Calculated properties

According to hybrid DFT (HSE06), LiMoS₂ (space group P1̄, triclinic) has a calculated band gap of 1.62 eV. According to G0W0 with spin-orbit coupling, CdZn₃Te₄ (space group P4̄m2, tetragonal) has a calculated band gap of 2.00 eV. At the DFT (r2SCAN) level, Y₃BiO₆ (space group R3̄, rhombohedral) shows a calculated band gap of 3.15 eV. At the hybrid DFT (HSE06) level, CdInSbTe (space group R3m, rhombohedral) shows a calculated band gap of 0.81 eV. According to hybrid DFT (HSE06), ilmenite-type MnGeO3 (space group R-3) has a calculated band gap of 3.63 eV. At the hybrid DFT (HSE06) level, Ag₁₆TiGe₇O₂₄ (space group P1, triclinic) shows a calculated band gap of 1.64 eV. According to DD-r2SCANH with spin-orbit coupling, AgCdAlTe₃ (space group Cc, monoclinic) has a calculated band gap of 1.80 eV. At the hybrid DFT (HSE06) level, Sr₃Ge₂O₇ (space group P2₁/m, monoclinic) shows a calculated band gap of 4.55 eV. At the hybrid DFT (HSE06) level, CuPt15Se16 (space group Fmmm) shows a calculated band gap of 0.74 eV. According to DFT (r2SCAN), K₂Pd₃Se₄ (space group Fddd, orthorhombic) has a calculated band gap of 0.96 eV. At the G0W0 with spin-orbit coupling level, K₃NaW₂O₈ (space group C2/c, monoclinic) shows a calculated band gap of 7.79 eV. According to hybrid DFT (HSE06), Bi16Ti15MoO56 (space group P-1) has a calculated band gap of 1.93 eV. At the DD-r2SCANH with spin-orbit coupling level, GaO (space group Pbca, orthorhombic) shows a calculated band gap of 4.08 eV. According to rev-vdW-DF2, Nb3Te (space group P4/nmm) has a calculated band gap of 0.00 eV. In experiments on Nb3Te (A15, Pm-3n), the band gap is 0 eV (a metal, no gap). According to DFT (r2SCAN), Cd₂GeO₄ (space group R3̄, rhombohedral) has a calculated band gap of 1.78 eV. Measurements on Cd2GeO4 (amorphous) find an optical gap of 3.4 eV. According to DFT (r2SCAN), WAg₈Ge₇Si₈P₂₄ (space group Cm, monoclinic) has a calculated band gap of 0.00 eV.